First-principles data

1. amorphous SiO2 with 4.1 OH/nm², H2 adsorbed on a full inhibitor layer of acetic acid (bound by AcOH + OH* → C2H3O2* + H2O; 3.4 per nm²), surface cell area 1.45 nm²: rev-vdW-DF2//r2SCAN+rVV10 (remark: r2SCAN+rVV10 missed its lab check on layers' densities and losses; one patch of a glass that a learned potential made; the slab has a lower form) molecular adsorption energy (negative if bound) -0.11 eV